Simulation summary

Calculations on Pt2CuAl2 [P3m1] (on the lattice of Ni2CuAl2) with r2SCAN yield an average nearest-neighbor distance of 2.328 Å and an average nearest-neighbor distance at the 11-coordinate Pt site of 2.522 Å. With optB86b-vdW, we obtain for Ti4Zn [I4/mmm] (+2.4% biaxial strain in the (100) plane) a calculated band-gap energy of 0.00 eV. Calculations on Ru4CuAl5 [P4/mmm] with AM05 yield an electronic DOS in a window of about ±0.2 eV centered on the Fermi energy of 0.593 states/eV per atom. Calculations on ordered Sc0.5In0.5N [Pmma] with PBEsol yield a mean atomic volume of 13.9 Å³ per atom. Calculations on Sn3Mg3Se5Te [P3m1] with r2SCAN yield an enthalpy of formation of -0.73 eV per atom. Calculations on SnGeSi4 [Imm2] with GFN1-xTB (tight binding) yield a B_0 of 78 GPa. With HSE06+D3(BJ), we obtain for TiPt2Se6 [P-3m1] (at 2 GPa) a calculated band-gap energy of 0.00 eV. With GW (G₀W₀@r2SCAN), we obtain for Nb2N2SO [P-1] a calculated band-gap energy of 0.96 eV.